SrSiF6 (strontium fluorosilicate) [R-3] by LDA => effective mass of electrons 0.52 mₑ
H2Mg2O3 [P-3m1] by r²SCAN+D3(BJ) => cell volume per atom 8.3 Å³/atom